{"formula": "rhombohedral molybdenum disulfide", "case": "point defect Na_Mo", "xc": "hybrid DFT (HSE06)", "minimum Na–S interatomic distance in charge state 0 [Å]": 2.57, "off-center displacement of Na (charge state 0) [Å]": 0.06, "minimum Na–S interatomic distance in charge state -1 [Å]": 2.57, "off-center displacement of Na (charge state -1) [Å]": 0.03, "minimum Na–S interatomic distance in charge state -2 [Å]": 2.56, "off-center displacement of Na (charge state -2) [Å]": 0.04}